{"compound": "IrPt2Al4", "space_group": "Cm", "method": "DFT (PBE)", "remark": "doubtful: the cell and its end members may not have kept one structure", "E_mix (ref. Ir₃Al₄ and Pt₃Al₄, both C2/m) [meV/atom]": 10.71}